Computed values

crystal & space group & case & theory & remark & result \\
\hline
clean (111) facet of Cu & - & reaction HfCp(NMe2)3 → C11H22HfN3* + H* (by C-H scission; HfCp(NMe2)3 = (cyclopentadienyl)tris(dimethylamido)hafnium) at a full inhibitor layer of pyrrole (bound by pyrrole → C4H4N* + ½ H2; 4.0 per nm²), simulation cell cross-section 1.48 nm² & r2SCAN+rVV10 & an unconfirmed saddle; the inhibitors move aside, over an unknown barrier & reacting C-H distance at the transition state 1.72 Å; reacting H-Cu distance at the transition state 1.86 Å; reacting C-Cu distance at the transition state 3.39 Å \\
bare TiN(100) & - & reaction SiMe2(NMe2)2 → SiMe2(NMe2)* + NMe2* (SiMe2(NMe2)2 = bis(dimethylamino)dimethylsilane), 1.16 nm² cell & rev-vdW-DF2//r2SCAN+rVV10 & not checked against measurements & reaction energy (from the separated reactants to the adsorbed products, with the surface annealed) -1.19 eV \\
hafnium(IV) silicate & I4$_{1}$/amd & complex of silicon on the hafnium site and a vacant oxygen site, charge +2, Cs symmetry, local vibrational mode: the 4th highest of 5, mostly of atoms other than the defect's Si, in a phonon gap & r2SCAN & its lab check passed, but had no case like this & harmonic wavenumber 786 cm-1 \\
dissociation of adsorbed SiH$_{3}$I into SiH$_{2}$I* and H* on Si-terminated TaSi$_{2}$(10$\bar{1}$2) & - & - & harmonic transition-state theory on RPBE//rev-vdW-DF2 & it probably has a faster way to split; the saddle is mainly another motion than the bond's breaking & log10 of the backward rate constant in s⁻¹ (300 °C, per site at unit coverages) 6.0; log10 of the reaction probability per collision from the gas (300 °C) -6.0 \\
a free-standing (111) film of 5 cation layers cut from polar orthorhombic (Pca21) ZrO2 & - & polar axis c, 1×2 cell, with 3 × (OH⁻ added on the positive face and H⁺ added on the negative face) per 92 Å² cell & r2SCAN+rVV10 & not checked against measurements & mean bond length of O bound to 2 cations (at the polarization's negative face) 2.01 Å; mean Bader charge of O bound to 2 cations (at the polarization's negative face) -1.28 e; mean bond length of O bound to 3 cations (at the polarization's negative face) 2.16 Å; mean Bader charge of O bound to 3 cations (at the polarization's negative face) -1.34 e; mean bond length of O bound to 4 cations (at the polarization's negative face) 2.19 Å; mean Bader charge of O bound to 4 cations (at the polarization's negative face) -1.34 e \\
alpha-trisilicon tetranitride & P31c & interstitial tantalum atom & HSE06 & a lower state may be missing; spin-orbit coupling matters here, and is left out; less sure for a partly filled d or f shell; a charge may not be stable; an unsure finite-size correction; the carriers may be the host's own; the host's gap may be too narrow; this method missed its lab check & transition level above valence band (-3/-5) 6.03 eV; transition level below conduction band (-3/-5) 0.10 eV \\
InAs:Cd (F-43m, [Cd] = 1.1×10²¹ cm⁻³, 6.25% of the In sublattice) & - & periodic doping, neutral charge state, lattice vectors held at pristine r2SCAN+rVV10 values, SOC off & r2SCAN & the same calculation in HSE06 missed its lab check & rise of the absorption edge (undoped host with as many holes in rigid bands) 0.555 eV; optical effective mass (undoped host with as many holes in rigid bands) 0.499 m_e; unscreened plasma energy (undoped host with as many holes in rigid bands) 1.75 eV \\
Si(NH$_{2}$)$_{3}$–N(SiH$_{3}$)$_{2}$ in an aqueous environment & - & initial state, bond at the dash not yet attacked & ωB97M-V/SMD//B3LYP-D4 & - & Si-N Wiberg bond order (bond to the leaving group) 0.69; intrinsic atomic orbital charge on the central Si 1.73 e; intrinsic atomic orbital charge on the leaving N -1.33 e; HOMO energy -9.353 eV; LUMO energy (may be a diffuse state) 0.843 eV \\